Calculated properties

Compound & Method & Result \\
\hline
antiferroelectric PbZrO$_{3}$ (011)/high-temperature BaGeO$_{3}$ (001) & r²SCAN+rVV10 & work of separation 1.07 J m⁻²; smallest cross-interface atomic separation 2.01 Å; dipole potential step across the interface 0.912 eV \\
Sb(0001) on YVO4(100) (zircon structure) & r²SCAN+rVV10 & interface distance d$_{int}$ 2.50 Å \\